First-principles data

With PBE+U, we obtain for the barium cobalt oxide Ba₂Co₂O₅ (#46) a ΔHf of -2.11 eV per atom.

With LAK, we obtain for RuAg (Cmmm) (remark: doubtful: it includes the strain energy of another functional's geometry) a ΔHf of 0.61 eV per atom.

Calculations on the niobium titanium silicide NbTiSi₄ (#38) with PET-OMat-S (machine-learned potential) yield a ΔHf of -0.50 eV per atom.

With rev-vdW-DF2, we obtain for the niobium tungsten molybdenum selenide Nb₂WMoSe₈ (#25) a ΔHf of -0.74 eV per atom.

With r²SCAN, we obtain for Pb₄CCl₄ (#139) a ΔHf of -0.37 eV per atom.

Calculations on the indium gallium aluminum nitride In₃GaAl₂N₆ (#8) with MACE-MPA-0 (machine-learned potential) yield a ΔHf of -0.50 eV per atom.

With PET-OMat-S (machine-learned potential), we obtain for intermetallic CuCo₄Ni₃ (#115) a ΔHf of 0.03 eV per atom.

Calculations on calcium nitride chloride (#164) with GGA-PBEsol yield a ΔHf of -1.59 eV per atom.

Calculations on Cd₈S₅Se₃ (#156) with PET-OMat-S (machine-learned potential) yield a ΔHf of -0.63 eV per atom.

With DFT-LDA, we obtain for TiNb₄CN₄ (#12) a ΔHf of -1.63 eV per atom.

With GGA-PBE, we obtain for the lanthanum scandium aluminum oxide La₂ScAlO₆ (#123) (remark: doubtful: it includes the strain energy of another functional's geometry) a ΔHf of -3.38 eV per atom.

Calculations on the zirconium titanium nitride ZrTiN₂ (#187) with rSCAN yield a ΔHf of -1.86 eV per atom.